At the r²SCANh level, Mg8Be8PbSn15P32 (P-4) shows a net moment of 0.00 μB per atom.